| crystal | symmetry | theory | result |
|---|---|---|---|
| C24H14N2 | P21 | r2SCAN+rVV10 | average QTAIM atomic volume of C 11.5 Å^3; average QTAIM atomic volume of H 6.3 Å^3; average QTAIM atomic volume of N 15.2 Å^3 |
| tetragonal Ga2 Ir1 Zr2 | P4/mnc, tetragonal | DFT (r2SCAN) | N_4d(EF) of Zr in states/(eV·Zr atom) 0.23; N_5d(EF) of Ir in states/(eV·Ir atom) 0.15; N_4s(EF) of Ga in states/(eV·Ga atom) 0.003; N_4p(EF) of Ga in states/(eV·Ga atom) 0.049 |